Simulation summary

ordered W0.75Mo0.25Si2 (No. 10), neutral Si-site vacancy (site 3 of 4), calculated in a cell of 24 atoms by GGA-PBEsol -> density of states within about 0.4 eV of the Fermi level 0.364 states/eV per atom
cinnabar-type HgTe by BLYP -> calculated smallest direct gap 0.843 eV; vs experimental value: HgTe (zincblende, F-43m): band gap = 0.0 eV (298 K, zero-gap, direct)
ordered Cd0.25Zn0.75O (No. 156), neutral Zn-site vacancy (site 1 of 3), calculated in a cell of 32 atoms by GGA-PBE -> mean outward shift of the defect site's first shell of neighbours 0.206 Å, largest shift of a host atom 0.237 Å
MgVF5 (C2/c) by r²SCAN -> volume 12.2 Å³ per atom
CuPt-ordered In0.5Ga0.5Sb, (11-20) slab, thickness t = 8.9 Å by MS2 (remark: doubtful: it includes the strain energy of another functional's geometry) -> surface energy 0.47 J/m²
Re (P63/mmc), neutral Re interstitial, 36-atom cell, from the pure elements by EAM (force field) -> formation energy 13.28 eV
SrPd2BiP (I4mm), (110) surface, 4.4 Å film by r2SCAN+rVV10 -> density of states within about 0.2 eV of the Fermi level 0.509 states/eV per atom
BaSrScTaO6 (No. 216) by GGA-PBE -> volume 14.0 Å³ per atom